{"compound": "bare cubic TaN(100), distorted", "system": "Cl atom (bonded to Si, and to Ta of the surface; one of 2 alike) of intact adsorbed SiH2Cl2, coverage 0.65 per nm²", "method": "r2SCAN+rVV10", "remark": "the thin slab distorts; the surface is metastable, as it has a lower form; at best metastable, as a reacted form is lower", "bond length Cl-Si [Å]": 2.36, "bond length Cl-Ta (to the surface) [Å]": 2.57, "height above the adsorbate-free surface's top heavy atom [Å]": 2.0}